Computed values

Task: estimate the r²SCAN molecular dynamics result for the recoil ejection of OH from the surface of monoclinic HfO2(-111), bare before 0.8 nm⁻² of HBr was added (kick along the outward normal to the group OH as a whole, which has 2 O-Hf bonds to the surface and whose O lies 1.11 Å below the highest atom, 1.31 nm² cell at 0 K, one trajectory after a recoil of 7.527 eV).
Answer: force pulling the OH back (at 69.89 fs) 0.37 eV/Å